RuSe2 (No. 12)
functional: r2SCAN+rVV10
calculated monolayer band gap: 0.98 eV
calculated Eg,dir (monolayer): 1.15 eV